Simulation summary

formula & symmetry & method & result \\
\hline
Ni$_2$IrRuSi$_8$ & #123 & HSE06 & average DOS within approximately ±0.4 eV of the Fermi level 0.233 states/eV per atom; shear modulus (VRH average) 46.77 GPa; polycrystalline Young's modulus (Hill) 129.0 GPa; stiffness matrix element C11 193.3 GPa; stiffness matrix element C12 166.2 GPa; stiffness matrix element C13 165.2 GPa \\
ZrNb5N6 & R32 & LDA & average DOS within approximately ±0.4 eV of the Fermi level 0.317 states/eV per atom \\
Zn$_2$HgSeTe$_2$ & #3 & r2SCAN & average DOS within approximately ±0.4 eV of the Fermi level 0.037 states/eV per atom; maximum phonon frequency at Γ (simulation cell) 197.8 cm-1 \\
V3Zn6Al2Ga & C2/m & PBEsol & average DOS within approximately ±0.4 eV of the Fermi level 0.407 states/eV per atom; shear modulus (VRH average) 87.64 GPa; polycrystalline Young's modulus (Hill) 216.1 GPa; maximum phonon frequency at Γ (simulation cell) 354.4 cm-1; energy relative to the composition-weighted average of VZn$_2$Ga and VZn$_2$Al in their P4/mmm forms 0.694 meV/atom; Poisson's ratio (Voigt–Reuss–Hill average) 0.233 \\